Simulation summary

Compound, Space group, Functional, F_vib(50 K) [meV atom⁻¹], F_vib(100 K) [meV atom⁻¹], F_vib(200 K) [meV atom⁻¹], F_vib(298 K) [meV atom⁻¹], F_vib(600 K) [meV atom⁻¹], F_vib(1000 K) [meV atom⁻¹]
layered Li2MnO3, "C2/m, No. 12", r2SCAN+U, 78, 77, 73, 62, -4, -146